epsilon-Bi2O3 (space group Pccn) was studied in HLE16, where its one-third of the trace of the high-frequency dielectric tensor equals 4.460 and its directionally averaged long-wavelength refractive index equals 2.112. Experiment gives Bi2O3 (P21/c) a refractive index of 2.45 (at 589 nm). Within HSE12s, SrCuGe3 (space group I4mm) is found to have a computed band-gap energy of 0.00 eV. Within DFT (PBEsol), stannite-type Cu2ZnGeSe4 ([001], [100] shear strain component = +3.6%) is found to have an E(ε) − E(0) of 3.476 meV per atom and a shear stress component of 1.447 GPa. Within r2SCAN+D3(BJ), InSiTe3 (space group P-31m) (-2.4% strain along [1-100], no Poisson relaxation) is found to have a softest optical mode frequency at q = 0 (negative if unstable) of 38.94 cm^-1. CaZrO3 (space group Pm-3m) (fixed CaGeO3 cell) was studied in DFT (r2SCAN), where its softest optical mode frequency at q = 0 (negative if unstable) equals -356.4 cm^-1. Within DD-RSH-CAM+SOC, Na2Li2BaP2 (space group R-3m) is found to have a computed min. direct gap of 1.992 eV. Within r2SCAN+rVV10, Be3Zn2O5 (space group R3m) is found to have an average electron effective mass of 0.57 m₀. Within MACE-MPA-0 (machine-learned potential), Y2Pd4AlGa3 (space group Amm2) (remark: without LO-TO splitting) is found to have an ω_max(Γ) of 291 cm^-1.